First-principles data

According to DFT-LDA, ordered Zr₀.₅Ti₀.₅N (#187) has an enthalpy of formation of -2.04 eV atom⁻¹.

According to PBE+U, NbMn₂ScO₆ (#146) has an enthalpy of formation of -2.88 eV atom⁻¹.